Calculated properties

With HSE06, we obtain for BaHBrCl (Pm) a lowest optical-branch frequency at the BZ center (negative for an imaginary mode) of 43.33 cm-1. With SOGGA11, we obtain for monoclinic Cd2CaK2Te4 (C2/m) a formation energy of -0.99 eV atom⁻¹.